DFT results

Ca3PCl3 (Pm-3m) by diffusion Monte Carlo on cohesion (with LDA's fixed nodes) → DMC atomization energy per atom 4.10 eV/atom
RaSi$_7$P$_{10}$ (#1) by r²SCAN → density 3.23 g/cm3, formation energy ΔE$_{cp}$ relative to the most competing phases -46 meV atom⁻¹, cohesive energy E$_c$ 4.14 eV/atom
V$_2$InO$_6$ (#2) by r²SCAN (remark: the magnetic order is undecided) → magnetic moment per atom 0.1 μB/atom
Co4SnSb12 (Im-3) by r²SCAN → cell volume per atom 22 Å³ per atom